r2SCAN meta-GGA predicts that H at the Σ7 (321)[-111] STGB of bcc W (most stable interstitial site, one solute atom per 0.94 nm²) (remark: this method missed its lab check) has a segregation energy from an interstitial site in bulk W (negative if bound) of -1.01 eV.